First-principles data

WGeSi (space group I4mm), (110) surface, 4.6 Å film by vdW-DF (remark: doubtful: it includes the strain energy of another functional's geometry) -> γ<sub>surf</sub> 1.61 J/m2
SiGe<sub>5</sub>C<sub>6</sub> (space group P31m), (10-10) surface plane, 4.8 Å film by DFT (LDA) (remark: doubtful: it includes the strain energy of another functional's geometry) -> γ<sub>surf</sub> 1.51 J/m2
Ta2O5 (space group Pmmn), (010) surface, 6.6 Å film by DFT-PBE -> γ<sub>surf</sub> 0.64 J/m2
GaAlO3 (space group R3c), (11-20) surface, 9.9 Å film by DFT (LDA) (remark: doubtful: it includes the strain energy of another functional's geometry) -> γ<sub>surf</sub> 2.15 J/m2
Co<sub>6</sub>MoSi<sub>6</sub> (space group P6/mmm), (10-11) surface plane, 3.7 Å film by DFT-r2SCAN (remark: doubtful: it includes the strain energy of another functional's geometry) -> γ<sub>surf</sub> 2.13 J/m2
PbSnTe2 (space group R-3m), (11-20) surface, 6.8 Å film by PET-OMat-S (machine-learned potential) -> γ<sub>surf</sub> 0.40 J/m2
Si<sub>2</sub>CGe (space group R3m), (11-20) surface plane, 5.3 Å film by DFT-PBE -> γ<sub>surf</sub> 1.18 J/m2
WP (space group P63mc), (10-10) surface, 7.8 Å film by MACE-MPA-0 (machine-learned potential) -> γ<sub>surf</sub> 0.17 J/m2